Computed values

V_O with added F near the a-Al₂O₃/a-InGaZnO₄ interface, 1.5 Å into the a-InGaZnO₄ from interface 1; HSE06 (remark: one site in one model; a nearby site is lower; a lower state of another sort isn't counted; a lower structure may be missing; not checked against measurements); F binding energy relative to interstitial F 6.3 Å into a-InGaZnO₄, positive if bound, E_F at the VBM of a-InGaZnO₄: 2.09 eV